Calculated properties

## beta-gallium(III) oxide in C2/m, barium substitutional on gallium (Ba_Ga), tetrahedrally coordinated Ga site, charge state -1, free-carrier scattering neglected, defect concentration 1 × 10²⁰ cm⁻³, directionally averaged
HSE06 (partly with r²SCAN force constants) + T-matrix and Boltzmann transport results
remark: the same calculation in r2SCAN missed its lab check on dopants that give free carriers; the defect's scattering is probably a little low; probably a little high, from the phonon mesh
relative reduction in κph (300 K): 40 %
increase in inverse thermal conductivity at 300 K: 41 m K/kW